Computed values

At the r²SCAN+D3(BJ) level, a neutral Ga monovacancy ($\mathrm{V_{Ga}}$) (site 2 of 6) in Ga$_8$As$_3$Sb$_5$ (space group Amm2) (supercell of 32 atoms) shows a theoretical widest gap near the Fermi level of 0.293 eV and a theoretical gap between filled and empty levels of 0.000 eV.

At the r²SCAN+rVV10 level, angelellite (Fe$_4$As$_2$O$_{11}$) (remark: not the ground state) shows a theoretical widest gap near the Fermi level of 0.468 eV and a theoretical gap between filled and empty levels of 0.468 eV.

According to r2SCAN, Sr2H3B5O11 (space group C2) has a theoretical widest gap near the Fermi level of 6.174 eV and a theoretical gap between filled and empty levels of 6.174 eV.

At the mBEEF level, AlGa$_2$InSb$_4$ (space group C2) shows a theoretical widest gap near the Fermi level of 0.258 eV and a theoretical gap between filled and empty levels of 0.258 eV.

At the HISS+SOC level, GeSi13 (space group C2) shows a theoretical widest gap near the Fermi level of 1.383 eV and a theoretical gap between filled and empty levels of 1.383 eV.

At the PBEsol level, substitutional Pt on the Ca site ($\mathrm{Pt_{Ca}}$) in titanite-type CaGe$_2$O$_5$ (space group C2/c) (1 in every 4 substituted) shows a theoretical widest gap near the Fermi level of 0.693 eV and a theoretical gap between filled and empty levels of 0.693 eV.

According to r²SCAN+rVV10, substitutional Pb on the Ga site ($\mathrm{Pb_{Ga}}$) in Sr$_3$Ga$_3$Ge$_2$TaO$_{14}$ (space group P321) (1 in every 6 substituted) has a theoretical widest gap near the Fermi level of 1.944 eV and a theoretical gap between filled and empty levels of 0.380 eV.

At the DD-PBE0 level, a neutral interstitial O atom ($\mathrm{O_{i}}$) in AgNaF$_4$ (space group I4/mcm) (supercell of 24 atoms) (remark: doubtful) shows a theoretical widest gap near the Fermi level of 4.755 eV.